First-principles data

r2SCAN meta-GGA predicts that β-Li2SO4 (P21/c) has a Li RMS displacement per axis at 298 K of 0.124 Å, a S RMS displacement per axis at 298 K of 0.094 Å and an O RMS displacement per axis at 298 K of 0.123 Å.
r2SCAN+U gives alpha-Ni2P2O7 (P21/c) a Ni RMS displacement per axis at 298 K of 0.071 Å, a P RMS displacement per axis at 298 K of 0.062 Å and an O RMS displacement per axis at 298 K of 0.086 Å.
r2SCAN+U gives Mg<sub>2</sub>CoTa<sub>2</sub>O<sub>8</sub> (No. 15) a Mg RMS displacement per axis at 298 K of 0.076 Å, a Co RMS displacement per axis at 298 K of 0.074 Å, a Ta RMS displacement per axis at 298 K of 0.060 Å and an O RMS displacement per axis at 298 K of 0.076 Å.
r2SCAN meta-GGA gives YFeSi (No. 129) an Y RMS displacement per axis at 298 K of 0.074 Å, a Fe RMS displacement per axis at 298 K of 0.081 Å and a Si RMS displacement per axis at 298 K of 0.080 Å.
r2SCAN meta-GGA gives Rb<sub>2</sub>W<sub>3</sub>O<sub>9</sub>(TeO<sub>3</sub>) (No. 159) a Rb RMS displacement per axis at 298 K of 0.179 Å, a W RMS displacement per axis at 298 K of 0.082 Å, a Te RMS displacement per axis at 298 K of 0.090 Å and an O RMS displacement per axis at 298 K of 0.111 Å.
r2SCAN meta-GGA predicts that Ga<sub>2</sub>Al<sub>4</sub>O<sub>9</sub> (No. 165) has a Ga RMS displacement per axis at 298 K of 0.055 Å, an Al RMS displacement per axis at 298 K of 0.055 Å and an O RMS displacement per axis at 298 K of 0.059 Å.
r2SCAN meta-GGA predicts that K<sub>2</sub>Sm<sub>2</sub>IrO<sub>7</sub> (No. 167) has a K RMS displacement per axis at 298 K of 0.112 Å, a Sm RMS displacement per axis at 298 K of 0.076 Å, an Ir RMS displacement per axis at 298 K of 0.065 Å and an O RMS displacement per axis at 298 K of 0.098 Å.
r2SCAN meta-GGA predicts that Al<sub>6</sub>Ge<sub>5</sub> (No. 167) has an Al RMS displacement per axis at 298 K of 0.104 Å and a Ge RMS displacement per axis at 298 K of 0.093 Å.
r2SCAN+rVV10 predicts that BaSrZnS<sub>3</sub> (No. 62) has a Ba RMS displacement per axis at 298 K of 0.097 Å, a Sr RMS displacement per axis at 298 K of 0.096 Å, a Zn RMS displacement per axis at 298 K of 0.098 Å and a S RMS displacement per axis at 298 K of 0.095 Å.
r2SCAN+rVV10 gives HoSI (No. 59) a Ho RMS displacement per axis at 298 K of 0.105 Å, a S RMS displacement per axis at 298 K of 0.107 Å and an I RMS displacement per axis at 298 K of 0.162 Å.
r2SCAN meta-GGA predicts that Ca<sub>2</sub>H<sub>3</sub>Br (No. 164) has a Ca RMS displacement per axis at 298 K of 0.103 Å, a H RMS displacement per axis at 298 K of 0.172 Å and a Br RMS displacement per axis at 298 K of 0.109 Å.
r2SCAN meta-GGA predicts that InHf<sub>3</sub>F<sub>15</sub> (No. 167) has an In RMS displacement per axis at 298 K of 0.069 Å, a Hf RMS displacement per axis at 298 K of 0.060 Å and a F RMS displacement per axis at 298 K of 0.108 Å.
r2SCAN+U predicts that Na<sub>2</sub>UO<sub>2</sub>(BO<sub>3</sub>) (No. 63) has a Na RMS displacement per axis at 298 K of 0.161 Å, a U RMS displacement per axis at 298 K of 0.068 Å, a B RMS displacement per axis at 298 K of 0.086 Å and an O RMS displacement per axis at 298 K of 0.118 Å.
r2SCAN meta-GGA gives Sr<sub>2</sub>CeO<sub>4</sub> (distrontium cerium oxide) (No. 55) a Sr RMS displacement per axis at 298 K of 0.079 Å, a Ce RMS displacement per axis at 298 K of 0.066 Å and an O RMS displacement per axis at 298 K of 0.089 Å.
r2SCAN+rVV10 predicts that PtGeO<sub>4</sub> (No. 12) has a Pt RMS displacement per axis at 298 K of 0.066 Å, a Ge RMS displacement per axis at 298 K of 0.073 Å and an O RMS displacement per axis at 298 K of 0.078 Å.
r2SCAN meta-GGA gives CsCl-type YZn an Y RMS displacement per axis at 298 K of 0.098 Å and a Zn RMS displacement per axis at 298 K of 0.119 Å.